Simulation summary

r2SCAN+rVV10 predicts that Rb2AuBr (Cmcm, No. 63) has a shortest Au–Au bond length of 2.96 angstrom and a distance between the nearest rubidium and bromine atoms of 3.32 angstrom. r2SCAN+U predicts that K3PuI6 (P21/c, No. 14) has an average atomic basin volume of potassium from Bader analysis of 24.0 Å^3, an average atomic basin volume of plutonium from Bader analysis of 23.0 Å^3 and an average atomic basin volume of iodine from Bader analysis of 59.5 Å^3. r2SCAN gives La2MgIn3 (Fmmm, No. 69) an average Bader charge of La of 1.22 e, an average Bader charge of Mg of 1.21 e and an average Bader charge of In of -1.22 e. r2SCAN predicts that Na4InSbO6 (C2, No. 5) has an In 5s PDOS per atom integrated over occupied states of 0.6, an occupied In 5s band centre relative to the VBM of -4.19 eV, an In 5p PDOS per atom integrated over occupied states of 0.8, an occupied In 5p band centre relative to the VBM of -2.51 eV, a Sb 5s PDOS per atom integrated over occupied states of 0.7 and an occupied Sb 5s band centre relative to the VBM of -6.97 eV. r2SCAN gives Sc2Co3Rh (P63/mmc, No. 194) a DOS(EF) of 0.49 per eV per atom. r2SCAN+rVV10 predicts that Cs2YbBrCl3 (I4mm, No. 107) has an average Bader charge of Cs of 0.86 e, an average Bader charge of Yb of 1.58 e, an average Bader charge of Br of -0.82 e and an average Bader charge of Cl of -0.83 e. r2SCAN gives Ni9RhPt2 (P4/mmm, No. 123) a D(EF) with spin-orbit interaction of 1.22 per eV per atom and an E_coh (SOC) of 4.77 eV/atom. r2SCAN predicts that CsRbTiO3 (C2/c) has an O 2p PDOS per atom integrated over occupied states of 5.1 and an occupied O 2p band centre relative to the VBM of -1.52 eV. r2SCAN+rVV10 predicts that Y2ScIn3Se6 (C2/m, No. 12) has a C46 of 10.9 GPa. r2SCAN predicts that Sc2Ru (I4/mmm, No. 139) has a shear modulus μ of 49.6 GPa, a Young's modulus of elasticity of 125 GPa, a lateral contraction ratio ν of 0.26, a D_calc of 5.33 g cm⁻³, a bulk modulus under hydrostatic loading of 80.1 GPa and a universal anisotropic index of 1.1. r2SCAN gives LaCo2 (P6/mmm, No. 191) a ρλ along the worst axis of 106 ×10⁻¹⁶ Ω m². r2SCAN gives TiNi4Ge (C2/m, No. 12) a real part of the dielectric constant at a wavelength of 633 nm of 7.1 and an imaginary dielectric function ε2(633 nm) of 21. r2SCAN gives Ti11Ni4Zn9 (Cmmm, No. 65) a ρλ along the worst axis of 54.9 ×10⁻¹⁶ Ω m² and a transport spin polarization Pt of -8 %. r2SCAN shifted to the HSE06 gap with spin–orbit coupling predicts that Bi2ScGaO6 (P21/c, No. 14) has an index of refraction along b at a wavelength of 589 nm of 2.58, a refractive index at 589 nm nearly normal to the ab plane of 2.63 and a n(589 nm) at 8° from the a axis of 2.65. r2SCAN predicts that PtAuF6 (P-1, No. 2) has a Pt 5d PDOS per atom integrated over occupied states of 7.4, an occupied Pt 5d band centre relative to the VBM of -3.56 eV, an Au 5d PDOS per atom integrated over occupied states of 9.2, an occupied Au 5d band centre relative to the VBM of -2.10 eV, a F 2p PDOS per atom integrated over occupied states of 5.5 and an occupied F 2p band centre relative to the VBM of -4.05 eV. r2SCAN+U+rVV10 gives RbV3Cl12 (P-3) a volume per atom of 31 Å^3/atom.